First-principles data

Task: estimate the HSE06 result for a Sn-on-Ga substitution (next to 6 Cr, 4 Ga and 4 Mn) in Ga2MnCr3 (P4mm) (1 in 8) (remark: doubtful: it includes the strain energy of another functional's geometry).
Answer: substitution energy 1.27 eV

Task: estimate the PBEsol result for the (110) surface of Ni5Pt3 (P4/mmm) (3.8 Å film) (remark: doubtful).
Answer: density of states within about 0.2 eV of the Fermi level 1.643 states/eV per atom

Task: estimate the LDA result for the neutral In vacancy (site 3 of 3) in Al3GaIn4P8 (Cm) (32-atom cell, from the pure elements) (remark: doubtful: it includes the strain energy of another functional's geometry).
Answer: defect formation energy 3.53 eV

Task: estimate the r2SCAN result for the neutral Ti vacancy (13-fold site) in In2FeTi6 (P-62m) (27-atom cell).
Answer: mean outward shift of the defect site's first shell of neighbours 0.005 Å and largest shift of a host atom 0.174 Å

Q: What does LDA give for a (110) film of YbIr (about 12 Å thick, with Pd for the outermost Ir)?
A: The work function is 3.68 eV.

Task: estimate the DD-r2SCANH result for lithium oxide (Fm-3m).
Answer: computed widest gap near the Fermi level 8.828 eV and computed gap between filled and empty levels 8.828 eV
Experimentally, it has a band gap of 8.0 eV (single crystal).

Task: estimate the HSE06 result for the (010) surface of Zn2SnRb2Te4 (C2/m) (4.4 Å film).
Answer: surface energy 0.19 J/m²

Task: estimate the MACE-MPA-0 (machine-learned potential) result for a Sb-on-Co substitution in AlCo2Ta (Fm-3m) (1 in 16).
Answer: substitution energy 3.88 eV

Task: estimate the r2SCAN result for the (110) surface of AlRuNbMg (F-43m) (13.3 Å film).
Answer: mean distance to the nearest neighbour 2.638 Å, distance between the film's outermost nuclei 12.75 Å and shortest distance between two atoms 2.540 Å

Task: estimate the PBEsol result for SnIn2MgO6 (R3).
Answer: bulk modulus 156 GPa

Q: What does MACE-MPA-0 (machine-learned potential) give for Zr4MoGa3 (I4/mcm)?
A: The elastic constant C44 is 45.65 GPa, the highest zone-centre vibration of the computed cell is 225.9 cm⁻¹, the Poisson's ratio (Hill average) is 0.274, the longitudinal speed of sound in a polycrystal is 5.053 km/s, the transverse speed of sound in a polycrystal is 2.821 km/s and the elastic Debye temperature is 351.4 K.

Task: estimate the r2SCAN result for the neutral Zr vacancy in InNiRhZr (F-43m) (32-atom cell).
Answer: mean outward shift of the defect site's first shell of neighbours 0.057 Å and largest shift of a host atom 0.088 Å

Task: estimate the PBEsol result for the (11-20) surface of Al3InP2Sb2 (P3m1) (8.3 Å film).
Answer: electron affinity 3.94 eV

Q: What does MS-B86bl give for the (101) surface of SnAlMg4 (P4/mmm) (15.4 Å film)?
A: The work function is 3.51 eV.

Task: estimate the PBEsol result for Pb2HgMgP4 (I-4).
Answer: shear modulus (Hill average) 23.19 GPa, Young's modulus (Hill average) 61.06 GPa, elastic constant C11 73.81 GPa, elastic constant C12 47.02 GPa, elastic constant C13 45.42 GPa and elastic constant C33 75.61 GPa

Task: estimate the HSEsol result for Pt substituting for Co in Co2FeSi (Fm-3m) (1 in 16).
Answer: density of states within about 0.4 eV of the Fermi level 0.114 states/eV per atom, spin polarisation near the Fermi level 98.58 %, net spin moment of the cell 49 μB and largest spin moment on one atom 3.350 μB